[PBE0-D3(BJ)] the gas-phase reaction InH2(OiPr) → InH2 + OiPr: In-O distance to the leaving ligand in the reactant = 1.987 Å, total Wiberg-Mayer bond order to the leaving ligand = 0.81, relaxed force constant of the bond that breaks = 292 N/m, Bader charge on the leaving ligand in the reactant = -0.65 e, electronic dissociation energy to unrelaxed fragments = 342 kJ/mol
[PBE0-D3(BJ)] gas-phase reaction InBr3(OH2) → InBr3 + H2O: In-O distance to the leaving ligand in the reactant = 2.314 Å, total Wiberg-Mayer bond order to the leaving ligand = 0.26, relaxed force constant of the bond that breaks = 66 N/m, Bader charge on the leaving ligand in the reactant = 0.06 e, electronic dissociation energy to unrelaxed fragments = 82 kJ/mol
[PBE0-D3(BJ)] the gas-phase reaction InCl2(OtBu) → InCl2 + OtBu: In-O distance to the leaving ligand in the reactant = 1.958 Å, total Wiberg-Mayer bond order to the leaving ligand = 0.82, relaxed force constant of the bond that breaks = 313 N/m, Bader charge on the leaving ligand in the reactant = -0.56 e, electronic dissociation energy to unrelaxed fragments = 291 kJ/mol
[PBE0-D3(BJ)] gas-phase reaction InMe2(dmae) → InMe2 + dmae, dmae: 2-dimethylaminoethoxo: In-O distance to the leaving ligand in the reactant = 2.065 Å, In-N distance to the leaving ligand in the reactant = 2.390 Å, total Wiberg-Mayer bond order to the leaving ligand = 0.92, Bader charge on the leaving ligand in the reactant = -0.62 e, electronic dissociation energy to unrelaxed fragments = 415 kJ/mol